formula, symmetry, case, experiment, functional, result
RbLuS2, "R-3m, #166", temperature: 300 K, -, r2SCAN+rVV10, lattice thermal conductivity (a) 6.0 W/(m K); lattice thermal conductivity (b) 6.0 W/(m K); lattice thermal conductivity (c) 3.3 W/(m K)
inverse spinel CuFe2O4, "Imma, #74", temperature: 600 K, -, r2SCAN+U, lattice thermal conductivity 7.5 W/(m K); isotopically pure lattice thermal conductivity 7.5 W/(m K); lattice thermal conductivity in 100 nm grains 5.1 W/(m K); lattice thermal diffusivity 2.0 mm²/s; isochoric heat capacity 3.65 MJ/(m³ K); heat capacity weighted anharmonic linewidth percent of frequency 3.8
CrVS4, "P-6m2, #187", temperature: 600 K, -, r2SCAN+rVV10, lattice thermal conductivity 22 W/(m K); isotopically pure lattice thermal conductivity 22 W/(m K); lattice thermal conductivity in 100 nm grains 14 W/(m K); lattice thermal diffusivity 9.5 mm²/s; isochoric heat capacity 2.29 MJ/(m³ K); heat capacity weighted anharmonic linewidth percent of frequency 0.96
FeTi2O2(PO4)2, "P21/c, #14", temperature: 600 K, -, r2SCAN+U, lattice thermal conductivity (a) 2.3 W/(m K); lattice thermal conductivity (b) 2.4 W/(m K); lattice thermal conductivity (c) 2.0 W/(m K)
IrTe6Br3, "R-3c, #167", temperature: 300 K, -, r2SCAN+rVV10, lattice thermal conductivity 1.1 W/(m K); isotopically pure lattice thermal conductivity 1.1 W/(m K); lattice thermal conductivity in 100 nm grains 0.88 W/(m K); lattice thermal diffusivity 0.81 mm²/s; isochoric heat capacity 1.30 MJ/(m³ K); heat capacity weighted anharmonic linewidth percent of frequency 2.0
Sr3BiRhO6, R-3c, at 600 K, -, r2SCAN, lattice thermal conductivity 1.8 W/(m K); isotopically pure lattice thermal conductivity 1.8 W/(m K); lattice thermal conductivity in 100 nm grains 1.6 W/(m K); lattice thermal diffusivity 0.68 mm²/s; isochoric heat capacity 2.72 MJ/(m³ K); heat capacity weighted anharmonic linewidth percent of frequency 5.4
Ba2ZnSbAs, "P21/m, #11", temperature: 300 K, -, r2SCAN+rVV10, lattice thermal conductivity (a) 0.75 W/(m K); lattice thermal conductivity (b) 2.3 W/(m K); lattice thermal conductivity (c) 0.92 W/(m K)
LaBiSe3, "P21/m, #11", temperature: 300 K, -, r2SCAN+rVV10, lattice thermal conductivity (a) 0.89 W/(m K); lattice thermal conductivity (b) 1.8 W/(m K); lattice thermal conductivity (c) 1.2 W/(m K)
Ca3Te2S, "P-3m1, #164", temperature: 300 K, -, r2SCAN+rVV10, lattice thermal conductivity 4.6 W/(m K); isotopically pure lattice thermal conductivity 4.7 W/(m K); lattice thermal conductivity in 100 nm grains 3.0 W/(m K); lattice thermal diffusivity 3.3 mm²/s; isochoric heat capacity 1.38 MJ/(m³ K); heat capacity weighted anharmonic linewidth percent of frequency 1.3
LaYO2Se, "P21/m, #11", temperature: 600 K, -, r2SCAN, lattice thermal conductivity (a) 1.8 W/(m K); lattice thermal conductivity (b) 4.2 W/(m K); lattice thermal conductivity (c) 2.6 W/(m K)
MgPdF6, "R-3, #148", temperature: 300 K, -, r2SCAN, lattice thermal conductivity 10 W/(m K); isotopically pure lattice thermal conductivity 10 W/(m K); lattice thermal conductivity in 100 nm grains 7.2 W/(m K); lattice thermal diffusivity 3.8 mm²/s; isochoric heat capacity 2.76 MJ/(m³ K); heat capacity weighted anharmonic linewidth percent of frequency 1.8
Li2SrSnS4, "I-42m, #121", temperature: 600 K, -, r2SCAN, lattice thermal conductivity 1.2 W/(m K); isotopically pure lattice thermal conductivity 1.2 W/(m K); lattice thermal conductivity in 100 nm grains 1.1 W/(m K); lattice thermal diffusivity 0.68 mm²/s; isochoric heat capacity 1.80 MJ/(m³ K); heat capacity weighted anharmonic linewidth percent of frequency 6.9
Mg2CdZnSe4, "I-42m, #121", temperature: 300 K, -, r2SCAN+rVV10, lattice thermal conductivity 7.1 W/(m K); isotopically pure lattice thermal conductivity 7.4 W/(m K); lattice thermal conductivity in 100 nm grains 3.5 W/(m K); lattice thermal diffusivity 4.7 mm²/s; isochoric heat capacity 1.51 MJ/(m³ K); heat capacity weighted anharmonic linewidth percent of frequency 0.92
ZnMnSe2, "P3m1, #156", temperature: 300 K, -, r2SCAN, lattice thermal conductivity 11 W/(m K); isotopically pure lattice thermal conductivity 11 W/(m K); lattice thermal conductivity in 100 nm grains 5.5 W/(m K); lattice thermal diffusivity 6.4 mm²/s; isochoric heat capacity 1.65 MJ/(m³ K); heat capacity weighted anharmonic linewidth percent of frequency 1.2
LaNbO4, "P2/c, #13", temperature: 300 K, -, r2SCAN, lattice thermal conductivity (a) 5.3 W/(m K); lattice thermal conductivity (b) 4.3 W/(m K); lattice thermal conductivity (c) 5.3 W/(m K)
Mg2BN2Br, "C2/c, #15", temperature: 600 K, -, r2SCAN, lattice thermal conductivity (a) 2.5 W/(m K); lattice thermal conductivity (b) 2.3 W/(m K); lattice thermal conductivity (c) 2.1 W/(m K)
BiB2O4F, "P32, #145", temperature: 300 K, -, r2SCAN, lattice thermal conductivity 2.5 W/(m K); isotopically pure lattice thermal conductivity 2.5 W/(m K); lattice thermal conductivity in 100 nm grains 1.8 W/(m K); lattice thermal diffusivity 1.1 mm²/s; isochoric heat capacity 2.35 MJ/(m³ K); heat capacity weighted anharmonic linewidth percent of frequency 1.8
Mg4MnSe5, I-4, at 300 K, -, r2SCAN+rVV10, lattice thermal conductivity (a) 16 W/(m K); lattice thermal conductivity (b) 16 W/(m K); lattice thermal conductivity (c) 15 W/(m K)
Mo2TeSe3, "P3m1, #156", temperature: 300 K, -, r2SCAN+rVV10, lattice thermal conductivity 26 W/(m K); isotopically pure lattice thermal conductivity 28 W/(m K); lattice thermal conductivity in 100 nm grains 12 W/(m K); lattice thermal diffusivity 15 mm²/s; isochoric heat capacity 1.76 MJ/(m³ K); heat capacity weighted anharmonic linewidth percent of frequency 0.34
double perovskite Ca2CoWO6, -, temperature: 600 K, -, r2SCAN+U, lattice thermal conductivity 2.6 W/(m K); isotopically pure lattice thermal conductivity 2.6 W/(m K); lattice thermal conductivity in 100 nm grains 2.3 W/(m K); lattice thermal diffusivity 0.78 mm²/s; isochoric heat capacity 3.31 MJ/(m³ K); heat capacity weighted anharmonic linewidth percent of frequency 5.3
Mg6SnO8, Fm-3m, at 300 K, -, r2SCAN, lattice thermal conductivity 11 W/(m K); isotopically pure lattice thermal conductivity 12 W/(m K); lattice thermal conductivity in 100 nm grains 7.1 W/(m K); lattice thermal diffusivity 3.8 mm²/s; isochoric heat capacity 3.01 MJ/(m³ K); heat capacity weighted anharmonic linewidth percent of frequency 1.6
V2O5, "C2/m, #12", temperature: 300 K, V2O5 (Pmmn): thermal conductivity 4.4 W/(m K) (298 K), r2SCAN+rVV10, lattice thermal conductivity (a) 6.8 W/(m K); lattice thermal conductivity (b) 12 W/(m K); lattice thermal conductivity (c) 3.9 W/(m K)
Mn2O3F, "Amm2, #38", temperature: 300 K, -, r2SCAN+U, lattice thermal conductivity (a) 40 W/(m K); lattice thermal conductivity (b) 28 W/(m K); lattice thermal conductivity (c) 6.5 W/(m K)
AlCr3VS8, "R3m, #160", temperature: 300 K, -, r2SCAN, lattice thermal conductivity (a) 8.5 W/(m K); lattice thermal conductivity (b) 8.5 W/(m K); lattice thermal conductivity (c) 7.4 W/(m K)
Nd2AlO3N, "I4mm, #107", temperature: 300 K, -, r2SCAN, lattice thermal conductivity 8.7 W/(m K); isotopically pure lattice thermal conductivity 8.8 W/(m K); lattice thermal conductivity in 100 nm grains 5.8 W/(m K); lattice thermal diffusivity 3.3 mm²/s; isochoric heat capacity 2.61 MJ/(m³ K); heat capacity weighted anharmonic linewidth percent of frequency 2.3
SrCaY4S8, "R3m, #160", temperature: 300 K, -, r2SCAN+rVV10, lattice thermal conductivity 4.1 W/(m K); isotopically pure lattice thermal conductivity 4.1 W/(m K); lattice thermal conductivity in 100 nm grains 2.4 W/(m K); lattice thermal diffusivity 2.9 mm²/s; isochoric heat capacity 1.40 MJ/(m³ K); heat capacity weighted anharmonic linewidth percent of frequency 1.3
NiFe2(PO4)2, P21/c, at 300 K, -, r2SCAN+U, lattice thermal conductivity 6.2 W/(m K); isotopically pure lattice thermal conductivity 6.2 W/(m K); lattice thermal conductivity in 100 nm grains 4.3 W/(m K); lattice thermal diffusivity 2.5 mm²/s; isochoric heat capacity 2.47 MJ/(m³ K); heat capacity weighted anharmonic linewidth percent of frequency 1.8
Cd4TeSe3, "Pmm2, #25", temperature: 300 K, -, r2SCAN+rVV10, lattice thermal conductivity (a) 3.9 W/(m K); lattice thermal conductivity (b) 3.5 W/(m K); lattice thermal conductivity (c) 3.7 W/(m K)
orthorhombic SiP, "Cmc21, #36", temperature: 600 K, -, r2SCAN+rVV10, lattice thermal conductivity (a) 39 W/(m K); lattice thermal conductivity (b) 14 W/(m K); lattice thermal conductivity (c) 1.5 W/(m K)
RhTe6I3, "R-3c, #167", temperature: 300 K, -, r2SCAN+rVV10, lattice thermal conductivity 0.92 W/(m K); isotopically pure lattice thermal conductivity 0.92 W/(m K); lattice thermal conductivity in 100 nm grains 0.75 W/(m K); lattice thermal diffusivity 0.78 mm²/s; isochoric heat capacity 1.17 MJ/(m³ K); heat capacity weighted anharmonic linewidth percent of frequency 2.0
GeSi, "P-3m1, #164", temperature: 600 K, -, r2SCAN, lattice thermal conductivity 30 W/(m K); isotopically pure lattice thermal conductivity 32 W/(m K); lattice thermal conductivity in 100 nm grains 14 W/(m K); lattice thermal diffusivity 16 mm²/s; isochoric heat capacity 1.86 MJ/(m³ K); heat capacity weighted anharmonic linewidth percent of frequency 0.78
BaMn2O(PO4)2, "C2, #5", temperature: 300 K, -, r2SCAN+U, lattice thermal conductivity 2.7 W/(m K); isotopically pure lattice thermal conductivity 2.7 W/(m K); lattice thermal conductivity in 100 nm grains 2.2 W/(m K); lattice thermal diffusivity 1.3 mm²/s; isochoric heat capacity 2.12 MJ/(m³ K); heat capacity weighted anharmonic linewidth percent of frequency 2.3